Zn2Hg2SeTe3 in P3m1, -2.4% biaxial strain in the (10-10) plane, other dimensions held by HISS -> computed smallest direct gap 0.696 eV, energy relative to the unstrained cell 13.78 meV/atom, mean in-plane stress, positive in tension -3.196 GPa